DFT results

Co$_{6}$TaGeSi (P$\bar{6}$) (spin-polarized, FM) was studied in PBEsol, where its DOS within ~0.2 eV of E$_{F}$ equals 1.106 states/eV per atom, its spin polarization around the Fermi energy equals -26.16 % and its maximum atom-resolved spin moment equals 0.556 Bohr magnetons.

fcc Rh was studied in LDA, where its DOS within ~0.2 eV of E$_{F}$ equals 1.228 states/eV per atom and its Fermi velocity averaged over the Fermi surface equals 6.391 10⁵ m/s.

WGe$_{2}$ (tungsten germanide) (I4/mmm) was studied in PBE, where its formation energy equals 0.14 eV/atom.

Sr$_{3}$ZrSn$_{2}$O$_{9}$ (strontium zirconium tin oxide) (Cmmm) was studied in PBE, where its formation energy equals -2.56 eV/atom.

Within SCAN, ordered In$_{0.75}$Ga$_{0.25}$As (P$\bar{4}$3m) is found to have an average volume per atom of 26.7 Å^3/atom.

Within PBE, Sr2TiBiSe6 (P4/mmm) is found to have an average volume per atom of 29.8 Å^3/atom.

zabuyelite (Li$_{2}$CO$_{3}$) (under biaxial strain of -2.25% in the (100) plane, other dimensions fixed) was studied in PBEsol (remark: doubtful), where its hole eff. mass (directional harmonic avg.) equals 4.996 m₀.

SnMoSSe3 (P3m1) was studied in r²SCAN+rVV10, where its DOS within ~0.2 eV of E$_{F}$ equals 0.297 states/eV per atom.

Within PET-OMat-S (machine-learned potential), LiFeHf$_{2}$O$_{6}$ (lithium iron hafnium oxide) (Pmm2) (P = 8 GPa) is found to have an average volume per atom of 11.8 Å^3/atom.

tetragonal PbTiO$_{3}$ (P4mm) ((100) biaxial strain, ε = +3.6%) was studied in PET-MAD-S 1.6 (machine-learned potential), where its E$_{strain}$ equals 11.39 meV atom⁻¹ and its average in-plane normal stress (+ tensile, − compressive) equals 3.618 GPa.

K$_{2}$NaCl$_{3}$ (potassium sodium chloride) (P$\bar{3}$m1) (under biaxial strain of +2.4% in the (0001) plane, other dimensions fixed) was studied in GW (G0W0 from PBE), where its theoretical E$_{g}$ (direct) equals 7.708 eV.

W$_{2}$Si$_{3}$C$_{5}$ (P3m1) was studied in revTPSS (remark: doubtful: it includes the strain energy of another functional's geometry), where its formation energy equals 0.15 eV/atom.

Within SevenNet-l3i5+D3(BJ) (machine-learned potential), ordered Sn$_{1.5}$Ge$_{0.5}$SiN$_{4}$ (Pm) is found to have an average volume per atom of 13.8 Å^3/atom.

Within PBEsol, ZrSi$_{5}$Ge$_{6}$ (P3m1) is found to have a formation energy of 0.12 eV/atom.

Within MACE-MPA-0 (machine-learned potential), Ti$_{4}$PdNi$_{3}$Si$_{4}$ (titanium palladium nickel silicide) (Pm) is found to have a frequency of the lowest Γ-point optical mode (negative values denote imaginary frequencies) of 120.8 cm^-1.

Within PBE, TaNbNi6 (Pmm2) is found to have a maximum first-shell bond length around tantalum of 2.639 Å.

Within PBEsol, Ba2ZrTiO6 (P4/mmm) is found to have a frequency of the lowest Γ-point optical mode (negative values denote imaginary frequencies) of -270.0 cm^-1.

Within SevenNet-0 (machine-learned potential), ZrMoN$_{2}$ (zirconium molybdenum nitride) (P$\bar{3}$m1) (remark: without LO-TO splitting) is found to have a highest Γ-point phonon frequency of 606 cm^-1.

PbGeSi$_{4}$N$_{8}$ (I$\bar{4}$) was studied in PBEsol, where its formation energy equals -0.58 eV/atom.

AgAlHf2O6 (P4/mmm, tetragonal) was studied in MACE-MPA-0 (machine-learned potential), where its average volume per atom equals 13.3 Å^3/atom.

Within MACE-MPA-0 (machine-learned potential), HfNb$_{3}$C$_{4}$ (hafnium niobium carbide) (Pmmn) is found to have an average volume per atom of 11.6 Å^3/atom.

intermetallic Co$_{5}$Cu$_{3}$ (P$\bar{6}$m2) was studied in EAM (force field), where its B$_{0}$ equals 154 GPa.

Within r²SCAN, Pd$_{4}$Se (palladium selenide) (P$\bar{4}$2$_{1}$c) (under biaxial strain of +1% in the (001) plane, other dimensions fixed) is found to have a DOS within ~0.2 eV of E$_{F}$ of 0.476 states/eV per atom, an E$_{strain}$ of 2.986 meV atom⁻¹ and an average in-plane normal stress (+ tensile, − compressive) of 2.996 GPa.

CoPtB$_{2}$ (cobalt platinum boride) (Amm2) (same cell size and shape as CoNiB$_{2}$) was studied in PBE, where its theoretical band gap E$_{g}$ equals 0.00 eV.